First-principles data

K2Li2S4Th (C2/m, No. 12) / HISS / theoretical lowest direct bandgap: 3.875 eV / harmonic average of the effective mass of holes over crystal directions: 3.620 mₑ
Ag7Au4In4Ni (P-43m, No. 215) / r²SCAN / density: 11.91 g/cm3 / mean distance to the closest neighbouring atom: 2.798 angstrom / cell length a: 6.599 angstrom / mean Ni–neighbor distance (8 nearest neighbors): 2.744 angstrom / mean Ag–neighbor distance (8 nearest neighbors): 2.875 angstrom
Cu4GeSe6Si (Cm, No. 8) / r²SCAN / mean atomic volume: 21.1 A^3/atom
Ca3MgN6Nb2 (P1, No. 1) / GGA-PBEsol / orientationally averaged electronic relative permittivity ε_r,∞: 6.576 / directionally averaged long-wavelength refractive index: 2.564